[HSE06] HfGe2SiO8 (space group Pm), Ag_Si center, 1 of 4 replaced: substitution energy = 10.10 eV